First-principles data

With HSE06-D3(BJ)//r2SCAN+rVV10, we obtain for HfCl4 adsorbed on a full inhibitor layer of octylphosphonic acid (bound by OctPO3H2 + OH* → PC8H17O3* + H* + H2O; 5.0 per nm²) on a-HfO<sub>2</sub> (6.7 OH/nm²) (supercell area of 1.19 nm²) (remark: not checked against measurements; one patch of a glass that a learned potential made; the reference layer relaxed to a lower form) an E<sub>ads</sub> of the molecule (negative = bound) of -0.42 eV. Calculations on WOCl4 adsorbed on a full inhibitor layer of butanethiol (bound by BuSH → C4H9S* + ½ H2; 6.1 per nm²) on clean tungsten (110) surface (supercell area of 1.48 nm²) with r2SCAN+rVV10 (remark: not checked against measurements; the adsorbed precursor is ionized, so this holds only at about one per cell) yield an E<sub>ads</sub> of the molecule (negative = bound) of -1.33 eV. Calculations on MoCl5 adsorbed on a full inhibitor layer of octylphosphonic acid (bound by OctPO3H2 + OH* → PC8H18O3* + H2O; 4.1 per nm²), less one molecule per cell, on a-SiO<sub>2</sub> (4.1 OH/nm²) (supercell area of 1.45 nm²) with rev-vdW-DF2//r2SCAN+rVV10 (remark: not checked against measurements; one patch of a glass that a learned potential made; the reference layer relaxed to a lower form; the slab has a lower form) yield an E<sub>ads</sub> of the molecule (negative = bound) of -0.76 eV. Calculations on H2 adsorbed on TiN(111), with a full layer of O in the places of the next N, and H on one O in three, carrying the product of O-H* + Ru(dmbd)(CO)3 → O-Ru(CO)3(dmbd·H)* (supercell area of 0.93 nm²) with r2SCAN+rVV10 (remark: not checked against measurements; includes a rearrangement of the surface) yield an E<sub>ads</sub> of the molecule (negative = bound) of -0.26 eV. Calculations on tetrakis(ethylmethylamido)hafnium adsorbed on silicon (100)-(2×1) surface in which every dimer carries one NH<sub>2</sub> group and one hydrogen atom (NH<sub>2</sub> always on the same side of the row) (supercell area of 1.18 nm²) with r2SCAN+rVV10 (remark: not checked against measurements; crowded by its periodic images) yield an E<sub>ads</sub> of the molecule (negative = bound) of -0.98 eV. With rev-vdW-DF2//r2SCAN+rVV10, we obtain for H2O adsorbed on a full inhibitor layer of chlorotrimethylsilane (bound by SiMe3Cl → SiC3H8Cl* + ½ H2; 2.5 per nm²) on clean ruthenium (0001) surface (supercell area of 1.57 nm²) (remark: r2SCAN+rVV10 missed its lab check on layers' densities and losses; includes a rearrangement of the surface; some of the layer's molecules broke further as it was packed) an E<sub>ads</sub> of the molecule (negative = bound) of -0.44 eV. With r2SCAN+rVV10, we obtain for bis(ethylcyclopentadienyl)ruthenium adsorbed on a full inhibitor layer of butanethiol (bound by BuSH → C4H9S* + ½ H2; 6.5 per nm²), less one molecule per cell, on NiAl(110) (clean surface) (supercell area of 0.92 nm²) (remark: not checked against measurements; the reference layer relaxed to a lower form) an E<sub>ads</sub> of the molecule (negative = bound) of -0.76 eV. With optB88-vdW//r2SCAN+rVV10, we obtain for tetrakis(dimethylamido)hafnium adsorbed on a full inhibitor layer of butanoic acid (bound by nPrCOOH → C4H7O2* + ½ H2; 6.1 per nm²), less one molecule per cell, on clean copper (111) surface (supercell area of 1.48 nm²) (remark: not checked against measurements) an E<sub>ads</sub> of the molecule (negative = bound) of -0.80 eV. With HSE06-D3(BJ)//r2SCAN+rVV10, we obtain for WF6 adsorbed on a full inhibitor layer of (dimethylamino)trimethylsilane (bound by SiMe3(NMe2) + H* → SiC3H9* + C2H7N; 2.7 per nm²) on amorphous Al2O3 with 7.2 OH per nm² (1.11 nm² cell) (remark: not checked against measurements; one patch of a glass that a learned potential made; the slab has a lower form) an E<sub>ads</sub> of the molecule (negative = bound) of -0.46 eV. With optB88-vdW//r2SCAN+rVV10, we obtain for MoCl5 adsorbed on a full inhibitor layer of (dimethylamino)trimethylsilane (bound by SiMe3(NMe2) + H* → SiC3H9* + C2H7N; 2.7 per nm²) on model native oxide of Mo: a-MoO<sub>3</sub>, 4.1 OH nm⁻² (supercell area of 1.46 nm²) (remark: not checked against measurements; a surface atom is drawn up, over an unknown barrier; one patch of a glass that a learned potential made) an E<sub>ads</sub> of the molecule (negative = bound) of -0.86 eV. Calculations on HfCl4 adsorbed on a full inhibitor layer of acetylacetone (enol) (bound by Hacac + OH* → C5H7O2* + H2O; 2.8 per nm²), less one molecule per cell, on wz-CoO(0001) with 5.7 bridging OH nm⁻², as a model of the native oxide on cobalt (supercell area of 1.40 nm²) with optB88-vdW//r2SCAN+rVV10 (remark: not checked against measurements; includes a rearrangement of the surface; this method nearly closes the oxide's gap) yield an E<sub>ads</sub> of the molecule (negative = bound) of -3.27 eV. Calculations on MoO2Cl2 adsorbed on a full inhibitor layer of (dimethylamino)dimethyl(3,3,3-trifluoropropyl)silane (bound by SiMe2(C2H4CF3)(NMe2) → SiC7H15NF3* + ½ H2; 2.0 per nm²) on bare Mo(110) (1.54 nm² cell) with rev-vdW-DF2//r2SCAN+rVV10 (remark: not checked against measurements; the adsorbed precursor is ionized, so this holds only at about one per cell) yield an E<sub>ads</sub> of the molecule (negative = bound) of -0.71 eV. With rev-vdW-DF2//r2SCAN+rVV10, we obtain for tetrakis(ethylmethylamido)hafnium adsorbed on disordered RuO<sub>2</sub> layer on Ru(0001), with 3.8 OH per nm² (a model of ruthenium's native oxide) (supercell area of 1.57 nm²) (remark: not checked against measurements; a lower, reacted state exists; includes a change of the surface's moments; includes a rearrangement of the surface; its electronic state is in doubt; one patch of a glass that a learned potential made) an E<sub>ads</sub> of the molecule (negative = bound) of -2.01 eV. With optB88-vdW//r2SCAN+rVV10, we obtain for MoCl5 adsorbed on β-Si3N4(0001) with 6.0 Si-H and 6.0 NH per nm² (1.50 nm² cell) (remark: not checked against measurements; includes a rearrangement of the surface; the adsorbed molecule has a nearly broken bond) an E<sub>ads</sub> of the molecule (negative = bound) of -0.54 eV. Calculations on H2 adsorbed on Cu2O(100) with 5.6 bridging OH per nm² (a model of copper's native oxide), carrying the product of O-H* + Ru(EtCp)(dmpd) → O-Ru(EtCp)* + Hdmpd (supercell area of 1.43 nm²) with rev-vdW-DF2//r2SCAN+rVV10 (remark: not checked against measurements; the precursor's own reaction is doubtful) yield an E<sub>ads</sub> of the molecule (negative = bound) of -0.08 eV. With rev-vdW-DF2//r2SCAN+rVV10, we obtain for tetrakis(dimethylamido)hafnium adsorbed on a full inhibitor layer of aniline (bound by aniline → C6H6N* + ½ H2; 3.9 per nm²), less one molecule per cell, on uncovered cubic TaN(100) in a distorted form (supercell area of 1.54 nm²) (remark: not checked against measurements; its electronic state is in doubt; the ideal slab's distortion is peculiar to this cell) an E<sub>ads</sub> of the molecule (negative = bound) of -0.83 eV. Calculations on H2 adsorbed on O-Ru(cymene)(chd·H)*-decorated amorphous Ta<sub>2</sub>O<sub>5</sub> (4.7 OH per nm²), made by O-H* + Ru(cymene)(chd) → O-Ru(cymene)(chd·H)* (supercell area of 1.27 nm²) with ωB97M-V//r2SCAN+rVV10 (remark: not checked against measurements; one patch of a glass that a learned potential made; the slab has a lower form) yield an E<sub>ads</sub> of the molecule (negative = bound) of -0.16 eV. With ωB97M-V//r2SCAN+rVV10, we obtain for HfCl4 adsorbed on a full inhibitor layer of aniline (bound by aniline + OH* → C6H6N* + H2O; 3.3 per nm²) on hydroxylated (0001) surface of hexagonal La<sub>2</sub>O<sub>3</sub> with 10.0 OH groups per nm² (supercell area of 1.20 nm²) (remark: not checked against measurements; the slab has a lower form; the surface has many forms, and lower ones may exist) an E<sub>ads</sub> of the molecule (negative = bound) of -0.95 eV.